Simulation summary

Compound, System, Functional, Remark, Result
adsorbate-free β-Si3N4(0001), "etch step CF4(g) → CF2 (on 1 N) + 2 F (each on 1 Si), with the surface's Si-N formed (CF4 breaking its C-F bond), A = 1.50 nm² per surface cell", transition-state theory on r2SCAN+rVV10, "not checked against measurements; the surface is metastable, as it has a lower form", "log10 of the rate per vacant site in s⁻¹ for barrier crossing from the gas phase, 1 Torr and 25 °C 0.5; log10 of the rate per vacant site in s⁻¹ for barrier crossing from the gas phase, 1 Torr and 250 °C 1.5; log10 of the rate per vacant site in s⁻¹ for barrier crossing from the gas phase, 1 Torr and 600 °C 2.3; log10 of the rate constant (s⁻¹) from the adsorbed state at 25 °C 5.1; log10 of the rate constant (s⁻¹) from the adsorbed state at 250 °C 8.7; log10 of the rate constant (s⁻¹) from the adsorbed state at 600 °C 10.6"
Si(100)(2×1) with two Cl atoms per dimer (one on each Si), "etch step FNO(g) → F (held as an anion, near the surface but with no covalent bond to it) + NO (near the surface, with no covalent bond to it), with none of the surface's bonds parted, where the NO is held as a cation (the first reaction of FNO near the Si-Si back bond of (*Si)2(*SiCl)SiCl), 1.18 nm² slab model", transition-state theory on rev-vdW-DF2//r2SCAN+rVV10, r2SCAN+rVV10 missed its lab check on barriers; a lower path may exist; another bond may react more easily; the saddle may be that of another motion, "base-10 logarithm of the reaction rate in s⁻¹ per unoccupied site, starting from the gaseous reactant at 1 Torr and 25 °C 2.8; base-10 logarithm of the reaction rate in s⁻¹ per unoccupied site, starting from the gaseous reactant at 1 Torr and 250 °C 2.4; base-10 logarithm of the reaction rate in s⁻¹ per unoccupied site, starting from the gaseous reactant at 1 Torr and 600 °C 2.3; log10 of the rate constant in s⁻¹ for reaction from the adsorbed state at 25 °C 11.9"
(101)-oriented α-cristobalite SiO2 with 4.9 single surface silanol groups per square nanometer, "etch step (*O)SiCl3 + HF(g) → *OH + SiCl3F(g) (HF breaking the last Si-O back bond; once the site has reacted with 2 HCl), 1.63 nm² slab model", transition-state theory on r2SCAN+rVV10, this method missed its lab check on barriers, "base-10 logarithm of the reaction rate in s⁻¹ per unoccupied site, starting from the gaseous reactant at 1 Torr and 250 °C -6.2; base-10 logarithm of the reaction rate in s⁻¹ per unoccupied site, starting from the gaseous reactant at 1 Torr and 600 °C -2.8; log10 of the rate constant in s⁻¹ for reaction from the adsorbed state at 25 °C -13.0; log10 of the rate constant in s⁻¹ for reaction from the adsorbed state at 250 °C -1.9; log10 of the rate constant in s⁻¹ for reaction from the adsorbed state at 600 °C 4.0"
(111) surface of germanium with every outermost atom terminated by a single hydrogen atom, "etch step (*Ge)GeHF2 + H2O(g) → *GeH + GeHF2(OH)(g) (H2O breaking the last Ge-Ge back bond), 1.25 nm² slab model", transition-state theory on HSE06-D3(BJ)//r2SCAN+rVV10, r2SCAN+rVV10 missed its lab check on barriers, "base-10 logarithm of the reaction rate in s⁻¹ per unoccupied site, starting from the gaseous reactant at 1 Torr and 25 °C -23.6; base-10 logarithm of the reaction rate in s⁻¹ per unoccupied site, starting from the gaseous reactant at 1 Torr and 250 °C -12.3; base-10 logarithm of the reaction rate in s⁻¹ per unoccupied site, starting from the gaseous reactant at 1 Torr and 600 °C -6.0; log10 of the rate constant in s⁻¹ for reaction from the adsorbed state at 25 °C -17.9; log10 of the rate constant in s⁻¹ for reaction from the adsorbed state at 250 °C -5.1"
bare rutile SnO2(110), "etch step PF3(g) → F (on 1 Sn) + PF2 (on 1 O and 1 Sn) (PF3 breaking its P-F bond), 1.29 nm² cell", transition-state theory on HSE06-D3(BJ)//r2SCAN+rVV10, not checked against measurements; sensitive to the slab's thickness, "base-10 logarithm of the reaction rate in s⁻¹ per unoccupied site, starting from the gaseous reactant at 1 Torr and 250 °C 3.5; base-10 logarithm of the reaction rate in s⁻¹ per unoccupied site, starting from the gaseous reactant at 1 Torr and 600 °C 2.7; log10 of the rate constant in s⁻¹ for reaction from the adsorbed state at 25 °C 5.8; log10 of the rate constant in s⁻¹ for reaction from the adsorbed state at 250 °C 8.6; log10 of the rate constant in s⁻¹ for reaction from the adsorbed state at 600 °C 10.0"
Si0.5Ge0.5(100)-(2×1):H (one H per dimer atom), "etch step (*Ge)2(*SiH)Ge• + IF5(g) → (*Ge)2(*SiH)GeF + IF4(g) (the dangling bond taking F from IF5), 1.22 nm² slab model", transition-state theory on RPBE//r2SCAN+rVV10, r2SCAN+rVV10 missed its lab check on barriers; a barrierless path may exist; one random arrangement of the alloy; semilocal DFT tends to lower or remove radicals' barriers, "base-10 logarithm of the reaction rate in s⁻¹ per unoccupied site, starting from the gaseous reactant at 1 Torr and 25 °C 0.5; base-10 logarithm of the reaction rate in s⁻¹ per unoccupied site, starting from the gaseous reactant at 1 Torr and 250 °C 1.3; base-10 logarithm of the reaction rate in s⁻¹ per unoccupied site, starting from the gaseous reactant at 1 Torr and 600 °C 2.0"